trigonal SrIn₂ZrN₄ in P3m1 was studied in r2SCAN meta-GGA, where its net moment equals 0.00 μB/atom.